Simulation summary

DFT-PBEsol gives O diffusion along the coincidence interface of Cu(111) with N-terminated wurtzite AlN(000-1) (matched at 13:9 surface cells, rotated by 13.9°, AlN strained by -2.2% and -2.2%) (remark: the same calculation in r2SCAN missed its lab check; an idealized interface; some host atoms leave their sites in the lowest form; the cell's two interfaces act on each other across the thin layer) an excess energy of O on an interstitial site over the most favorable O configuration there of 0.00 eV.